HSE06 on r2SCAN geometries run on low-density non-crystalline InGaZnO₄ (mass density 5.53 g/cm³), In atom (bonded to 5 O; to 6 O without the defect; 2.64 Å from the defect) at an O vacancy (charge +2; the missing O was bonded to 3 In and 1 Ga; nearest metals Ga at 2.1 Å, In at 2.3 Å, In at 2.6 Å, In at 2.6 Å and Ga at 3.3 Å) (remark: such values missed their lab check, which had only other elements; a learned potential made the glass; includes a lasting rearrangement of the glass) finished: ¹¹⁵In NMR quadrupolar coupling parameter C_Q = 454 MHz
HSE06 on r2SCAN geometries run on a-InGaZnO (In:Ga:Zn = 3:2:1), In atom (bonded to 5 O; to 6 O without the defect; 2.49 Å from the defect) at interstitial H (charge -1; as H on metal; nearest metals Ga at 1.6 Å, In at 2.5 Å, In at 2.7 Å, Ga at 3.2 Å and Ga at 3.3 Å) (remark: such values missed their lab check, which had only other elements; a learned potential made the glass; usually not the lowest form at this charge; includes a lasting rearrangement of the glass) finished: ¹¹⁵In NMR quadrupolar coupling parameter C_Q = 182 MHz
HSE06 on r2SCAN geometries run on amorphous In₂O₃, In atom (bonded to 5 O at 2.09 to 2.19 Å), pristine, quenched model 2 (remark: such values missed their lab check, which had only other elements; a learned potential made the glass; the sign means little, as η is near 1) finished: ¹¹⁵In NMR quadrupolar coupling parameter C_Q = -154 MHz
HSE06 on r2SCAN geometries run on a-InGaZnO (In:Ga:Zn = 4:1:1), In atom (bonded to 5 O; to 6 O without the defect; 2.46 Å from the defect) at an O vacancy holding one H (charge -1; as H on metal; the missing O was bonded to 2 In, 1 Ga and 1 Zn; nearest metals Zn at 1.8 Å, In at 1.8 Å, Zn at 2.5 Å, In at 2.7 Å and In at 3.5 Å) (remark: such values missed their lab check, which had only other elements; a learned potential made the glass; it may ionize in a larger cell; metals trap two of the electrons, and in HSE06 such forms are almost never as stable as charge +1) finished: ¹¹⁵In NMR quadrupolar coupling parameter C_Q = 320 MHz